Within DFT (r2SCAN), WCr11Si24 (space group No. 22) is found to have a mass density of 5.61 g/cc, an energy above the lowest-energy combination of other phases of 32 meV atom⁻¹ and a cohesive energy of 4.64 eV per atom.

Within DFT (r2SCAN), Na2TiOS2 (space group P21/c) is found to have a volume of 20.4 A^3/atom.

Within r2SCAN+rVV10, AgCdAlTe3 (space group No. 9) is found to have a mass density of 5.51 g/cc, an energy above the lowest-energy combination of other phases of 13 meV atom⁻¹ and a cohesive energy of 3.05 eV per atom.

Within r2SCAN+rVV10, Ag2NiO2 (space group C2/m) is found to have a mass density of 8.65 g/cc, an energy above the lowest-energy combination of other phases of 26 meV atom⁻¹, a cohesive energy of 4.04 eV per atom and a DOS at the Fermi level of 0.32 per eV per atom.

Within DFT (r2SCAN), the antiperovskite La3SnC (1 0 0) surface is found to have a γ_surf of 0.76 J/m².

MgGa2SiN4 (space group No. 31) was studied in hybrid DFT (HSE06), where its calculated minimum direct band gap equals 4.53 eV.

Within DFT (r2SCAN), Y16Hf15TiO56 (space group R-3m) is found to have a volume of 12.9 A^3/atom.

The (103) surface of CePd2As2 (space group I4/mmm) was studied in DFT (r2SCAN), where its work function φ equals 3.93 eV.

ZnRuO4 (space group No. 65) was studied in a learned potential, on slabs that it relaxed and DFT didn't, where its average surface energy of the equilibrium crystal shape from slabs relaxed with a machine-learned potential rather than DFT equals 0.89 J/m², its Wulff area fraction of the main facet family from slabs relaxed with a machine-learning potential but not with DFT equals 37.7 %, its Wulff shape flatness (MLIP-relaxed slabs, no DFT relaxation) equals 1.2, its elongation of the Wulff polyhedron based on surface slabs relaxed by a machine-learned force field instead of DFT equals 1.2 and its sphericity Ψ of the Wulff construction from slabs optimized with a machine-learned interatomic potential and not with DFT equals 0.94.

Within r2SCAN, for its lowest face, dizirconium carbide (Zr2C) (space group No. 166) is found to have a surface energy γ of 1.61 J/m² and a work function of 4.43 eV.

Interstitial He in Al5Ge (space group Cmmm) was studied in DFT (r2SCAN), where its volume change on inserting one He atom equals 26.1 Å³ and its M_tot(host cell + one He atom) − M_tot(host cell) equals 0.00 μB.

Ca3Al3N5 (space group No. 2) was studied in hybrid DFT (HSE06), where its calculated minimum direct band gap equals 4.01 eV.

the Li7NbO6 (0001) surface (space group No. 146) was studied in DFT (r2SCAN), where its ΔE_ads of undissociated CH4 at the r²SCAN level equals -0.10 eV.

Within r2SCAN+rVV10, Ag6SbF12 (space group No. 148) is found to have a volume of 15.4 A^3/atom.

Within DFT (r2SCAN), the Heusler ScNi2Sn (1 1 0) surface (non-spin-polarized) is found to have a γ_surf of 1.37 J/m².

Within r2SCAN+rVV10, La2In3Bi3 (space group Pmmm) is found to have a shear elastic modulus of 24 GPa and an elastic modulus (E) of 64 GPa.